Calculations on Pt solute in ScAl (Pm-3m) (element-rich limits at μi = μi(pure element) or where a vacancy formation energy reaches zero, other compounds neglected) with r2SCAN (remark: this method missed its lab check; this route is in doubt) yield an equilibrium activation energy of diffusion by Al vacancies, from its most stable site (Sc-rich) of 2.91 eV and an equilibrium activation energy of diffusion by Al vacancies, from its most stable site (Al-rich) of 4.24 eV.
Calculations on the product-complex minimum on the gas-phase potential energy surface for the protolysis RuCl2(CO)3 + HI → RuClI(CO)3 + HCl (multiplicity = 1) with r²SCAN-D4//ωB97X-D3(BJ) (remark: not checked against measurements) yield an enthalpy at 298 K relative to the separated reactants of -92.7 kJ/mol.
With TASK, we obtain for interstitial carbon near the 4H-SiC(11-20)/SiO2 interface (in amorphous SiO2, 4.6 Å from interface 2, coordinated by 1 O and 1 Si in charge state +2 and by 1 O and 2 Si in charge state -2) (remark: one site in one model; includes a wider rearrangement of the stack; not converged with the cell's size; the same calculation in HSE06 missed its lab check) an effective correlation energy U (charge 0) of 2.94 eV and an effective correlation energy U (charge -1) of 0.20 eV.
With LAK on r²SCAN geometries, we obtain for an O atom (bonded to 1 In and 2 Ga; 4.00 Å from the defect) at interstitial H (charge +1; as a hydroxyl; nearest metals Ga at 2.5 Å, In at 2.6 Å, Ga at 2.6 Å, Ga at 2.7 Å and In at 2.8 Å) in amorphous In-Ga-O with In:Ga = 1:1 (remark: such values missed their lab check; a learned potential made the glass; includes a lasting rearrangement of the glass) a quadrupole coupling C_Q of ¹⁷O of 4.95 MHz.
Calculations on interphase-boundary diffusion of S along coincidence-matched Cu(111)/Al-terminated α-Al2O3(0001) (periodic interface cell with 13:4 surface cells, 13.9° between the lattices, Al2O3 strain -4.2% × -4.2%) with r2SCAN (remark: this method missed its lab check; an idealized interface; metastable, as the host can rebuild around the defect; the cell's two interfaces act on each other across the thin layer) yield a migration barrier of the S interstitial or interstitialcy (along [-101]) of 0.70 eV and a migration barrier of the S interstitial or interstitialcy (along [1-21]) of 0.70 eV.
With HSE06, we obtain for Cl_{S}-N_{S} in molybdenite (molybdenum disulfide) (P63/mmc) (2H polytype, at the measured lattice, charge -1, Cs symmetry, local vibrational mode: the highest of 4) a harmonic wavenumber of 600 cm-1.
With PBEsol, we obtain for a cluster of 4 Sn atoms on the bare RuAl(110) surface (most stable cluster geometry obtained, surface reaction not included) (remark: the same calculation in r2SCAN+rVV10 missed its lab check) a binding energy per atom against isolated adatoms (positive if bound) of -0.02 eV, an energy to detach one atom as an isolated adatom of 0.17 eV and an energy to split into adsorbed clusters of 2 and 2 atoms of 0.18 eV.
With DD-PBE0 on HSE06 geometries, we obtain for Ge on Si's site next to O on C's site in 4H-SiC (P63mc) (4H polytype, charge +1, spin 1/2, on the hexagonal site of C and the quasi-cubic site of Si, about Cs symmetry, nucleus: Si with 4 C at 1.87 to 1.89 Å, 2.96 Å from the atom with the most spin, mean of 2 alike) a net spin on the atom (in its Voronoi cell) of 0.025 electrons.
With r²SCAN+rVV10, we obtain for a short-circuited CoSi2(001)/Hf0.5Zr0.5O2(001)/CoSi2(001) capacitor with a ferroelectric Pca2_1 film and Si-terminated electrodes (8 cation planes thick, ordered alloy, fluorite-type CoSi2 strained to fit the film, abrupt single-domain model, polarization counted from cubic fluorite, with 1/2 H added for each outermost cation at its top interface, polarized toward the top interface, at the interface that the polarization points toward) (remark: not checked against measurements; the electrode is strained by up to 5.1%) a distance from the film's outermost cations to the electrode's first plane of 2.44 Å, a buckling of the electrode's first plane of 0.26 Å, a Bader charge of the nearer half of the electrode of 4.30 e/nm², a mean Bader charge of the film's outermost H of -0.73 e, a mean Bader charge of the film's outermost O of -1.49 e and a greatest height of the film's H beyond its outermost cations of 1.01 Å.
Calculations on the gas-phase conversion of BCl3 to BBrCl2 via protonolysis by HBr with release of HCl with transition-state theory with Eckart tunneling on ωB97M-V//ωB97X-D3(BJ) (remark: this method missed its lab check on rates) yield a log10 of the rate constant in cm³ molecule⁻¹ s⁻¹ (100 °C, high-pressure limit) of -26.7, a log10 of the rate constant in cm³ molecule⁻¹ s⁻¹ (200 °C, high-pressure limit) of -23.7, a log10 of the rate constant in cm³ molecule⁻¹ s⁻¹ (300 °C, high-pressure limit) of -21.8 and a log10 of the rate constant in cm³ molecule⁻¹ s⁻¹ (400 °C, high-pressure limit) of -20.3.
With transition-state theory on rev-vdW-DF2//r²SCAN+rVV10, we obtain for the reaction O-AlMe(OiPr)* + H2O → O-Al(OH)(OiPr)* + CH4 (co-reactant's ligand exchange; following O-H* + AlMe2(OiPr) → O-AlMe(OiPr)* + CH4; the grafted Al is bonded to one O and one OH of the surface) on hydroxylated (0001) slab of hexagonal La2O3 bearing 10.0 OH per square nanometer of surface (1.20 nm² supercell) (remark: r2SCAN+rVV10 missed its lab check on barriers) a log10 of the rate of crossing the barrier in s⁻¹ (from the gas at 1 Torr, per free site, 100 °C) of -4.1, a log10 of the rate of crossing the barrier in s⁻¹ (from the gas at 1 Torr, per free site, 200 °C) of -3.0, a log10 of the rate of crossing the barrier in s⁻¹ (from the gas at 1 Torr, per free site, 300 °C) of -2.2, a log10 of the rate of crossing the barrier in s⁻¹ (from the gas at 1 Torr, per free site, 400 °C) of -1.6, a log10 of the rate constant of crossing the barrier in s⁻¹ (from the adsorbed state, 100 °C) of -1.7 and a log10 of the rate constant of crossing the barrier in s⁻¹ (from the adsorbed state, 200 °C) of 1.3.
With r²SCAN+rVV10, we obtain for the band of the symmetric N-C stretch of CH3 bonded to N (mixed with the rock of CH3 bonded to N; one mode per cell) at the reacting site after the step Si-H* + Mo(NtBu)2(NMe2)2 → Si-Mo(NtBu)2(NMe2)* + HNMe2 on Si(100)-(2×1), with one H on each dimer atom (1.2 nm² cell) (remark: not checked against measurements; the product may have lower forms) an infrared intensity (per cell, field normal to the surface) of 3.7 km/mol.
Calculations on the Pd_{Y} defect in YAl3N4 (Cm) (alloy with ordered site occupancies) with HSE06 (remark: a charge may not be stable) yield a lowest stable charge of -3 e.
With HSE06 on r²SCAN geometries, we obtain for a Ga atom (bonded to 4 O; 3.86 Å from the defect) at an O vacancy (charge 0; the missing O was bonded to 2 In and 2 Ga; nearest metals In at 1.8 Å, Ga at 1.8 Å, In at 2.1 Å, Ga at 2.3 Å and Ga at 3.7 Å) in amorphous In-Ga-O with In:Ga = 2:1 (remark: such values missed their lab check; a learned potential made the glass) a quadrupole coupling C_Q of ⁷¹Ga of 16.7 MHz.
Calculations on substitutional N on an O site with added H near the amorphous SiO2/amorphous InGaZnO4 interface (at a depth of 1.1 Å in amorphous InGaZnO4 from interface 2) with HISS (remark: one site in one model; a metastable level in HSE06; the passivant doesn't stay bonded at the defect; includes a wider rearrangement of the stack; an unsure charge correction; the same calculation in HSE06 missed its lab check) yield a transition level above valence band of amorphous InGaZnO4 (+2/+1) of 1.22 eV.
Calculations on substitutional H on one Sc site 2.6 Å below the Sc-terminated ScSi(010) surface (axes c < a < b, H sits at the side of the vacancy, whose formation is included) with BEEF-vdW on rescaled rev-vdW-DF2 geometries (remark: the same calculation in rev-vdW-DF2 missed its lab check on pure metals; run without spin, though it may be magnetic) yield a substitution energy (H taken from gaseous ½ H2, Sc returned to solid Sc) of 3.07 eV and a segregation energy (from the like site 4.8 Å deep, negative if this site is favored) of -0.13 eV.
Calculations on Pb on Zr's site in monoclinic ZrO2 (P21/c) (net spin 1 μB at charge -1 and 0 μB at charge -2) with HSE06 (remark: one charge is never the lowest (negative U)) yield a mass-weighted displacement ΔQ between the charge states (-1/-2) of 1.65 amu^½ Å and a largest displacement of an atom between the charge states (-1/-2) of 0.15 Å.
With r²SCAN with HSE06 band edges, we obtain for the Bi_{P} defect in InAl3P4 (P-43m) (chemically ordered alloy, elemental reservoirs (Δμi = 0 for all species)) (remark: not checked against measurements) a formation energy with Fermi level in mid gap of 2.01 eV and a most stable charge with Fermi level in mid gap of 0.00 e.
Calculations on vacancy-assisted Nb migration in TaB2 (tantalum diboride) (P6/mmm) (on the Ta sublattice, in a pair with one Ta vacancy) with RPBE on r²SCAN geometries (remark: not checked against measurements; activation energies built on it missed their lab check) yield a migration barrier (within the (001) plane) of 5.93 eV, a upper bound on the migration barrier (in all three dimensions) of 7.90 eV and a top of the highest hop in which the guest moves (above the lowest guest-vacancy pair) of 5.75 eV.
Calculations on an O vacancy holding one H (charge +1) in amorphous In-Zn-O with In:Zn = 1:3 with r2SCAN (remark: not checked against measurements; a learned potential made the glass; with the core hole its sign may differ; some sites aren't minima in HSE06; some sites include a lasting rearrangement of the glass) yield a scatter (1σ) of the initial-state O 1s binding-energy shift (among 21 sites, each averaged over the O within 4 Å of the defect, relative to the same atoms without it) of 0.05 eV.
With B2GP-PLYP-D3(BJ)//ωB97X-D3(BJ), we obtain for the gas-phase dissociative ionization e⁻ + SbCl2(OtBu) → SbCl2⁺ + OtBu + 2 e⁻ (remark: not checked against measurements) a thermochemical threshold energy at 0 K of 11.49 eV.
With HSE06, we obtain for the Au_{i} defect in Al4Sb3As (P-43m) (alloy with ordered site occupancies) (remark: a lower state may be missing; spin-orbit coupling matters here, and is left out; less sure for a partly filled d or f shell; a charge may not be stable; this method missed its lab check) a transition level above valence band (+1/0) of 1.07 eV, a transition level below conduction band (+1/0) of 0.35 eV, a transition level above valence band (0/-1) of 1.12 eV and a transition level below conduction band (0/-1) of 0.31 eV.
With r²SCAN ΔSCF on r²SCAN+rVV10 geometries, we obtain for a surface Hf atom (bonded to 4 O, and to C of the adsorbate; 0.8 Å below the adsorbate-free surface's top heavy atom) beside intact adsorbed C2H4 on pristine (001) facet of m-HfO2 (surface coverage 0.95 nm⁻²) (remark: its lab check passed, but had no case like this; the surface is metastable, as it has a lower form; a bond of the surface opens; less sure for a transition metal in a compound) a core-level Hf 4f7/2 binding-energy shift (relative to the substrate's own line) of -0.32 eV, an initial-state part of the Hf 4f7/2 shift (relative to the substrate's own line) of -0.56 eV and a final-state (screening) part of the Hf 4f7/2 shift (relative to the substrate's own line) of 0.24 eV.
Calculations on the electron-induced fragmentation of a free PH2(NiPr2) molecule into PH2 + NiPr2⁺ + 2e⁻ with the ion in a rearranged structure with CCSD(T)//ωB97X-D3(BJ) (remark: not checked against measurements) yield a thermochemical threshold energy at 0 K of 7.40 eV.